Compound, Case, Method, new Al-F bond length in the product [Å]
"Al2O3(1-102) (α phase, clean surface)", "etch step *Al + *OH + HF(g) → *Al-F + H2O(g) (HF turning OH into H2O; once the site has reacted with 1 HF), 1.22 nm² supercell", r²SCAN+rVV10, 1.65